{"compound": "Hf2Ti3Rh", "space_group": "#166", "method": "HSE03", "electronic DOS in a window of about ±0.4 eV centered on the Fermi energy [states/eV per atom]": 1.060}
{"compound": "InPb2I5", "space_group": "#69", "system": "point defect V_I^0 (14-fold site), calculated in a cell of 32 atoms", "method": "DD-RSH-CAM", "calculated width of the largest electronic gap close to EF [eV]": 2.171, "largest on-site spin moment [μ_B]": 0.127}
{"compound": "NiSn2", "space_group": "#225", "method": "TM", "mean atomic volume [Å^3/atom]": 20}
{"compound": "La2GaAl5", "space_group": "#38", "system": "(010) slab, 13.2 Å slab", "method": "HSE06", "calculated band-gap energy [eV]": 0.0}
{"compound": "Fe2Co5Ni3", "space_group": "#156", "method": "PBEsol+DMFT", "largest paramagnetic-state d-shell local moment at long times [μ_B]": 1.446, "instantaneous d-shell moment (maximum over sites) [μ_B]": 2.231}
{"compound": "Fe3Ir", "system": "(100) film, about 8 Å thick ({0001} on the underlying hexagonal axes)", "method": "HISS", "calculated band-gap energy [eV]": 0.0}
{"compound": "CuCr5Se8", "space_group": "#119", "method": "PBEsol", "lattice constant a [Å]": 7.308, "lattice constant c [Å]": 10.30}
{"compound": "KScS2", "space_group": "R-3m", "system": "(11-20) surface, 7.6 Å film", "method": "PET-OMAD-S+D3(BJ) (machine-learned potential)", "E_surf [J/m²]": 0.9}
{"compound": "Sc4PtNi2Au", "space_group": "#166", "system": "(10-10) slab, 6.6 Å slab", "method": "PBEsol", "electronic DOS in a window of about ±0.2 eV centered on the Fermi energy [states/eV per atom]": 0.775}
{"compound": "AlGa4N3As2", "space_group": "#1", "method": "PBEsol", "heat of formation [eV/atom]": -0.4}
{"compound": "RhCoPt2", "space_group": "#166", "system": "(11-20) slab, 5.4 Å slab", "method": "HSE06", "calculated band-gap energy [eV]": 0.0}
{"compound": "Cs2NaTiBr6", "system": "(110)-oriented film, ≈8 Å thick, Br → Cl substitution at the outermost Br sites", "method": "PBEsol", "calculated band-gap energy [eV]": 0.2}